At the HSE06 level, NiRhHg$_{3}$Mg (C2/m) shows a lowest q = 0 optical phonon frequency ν$_{opt}$ (minus sign if imaginary) of 29.91 1/cm.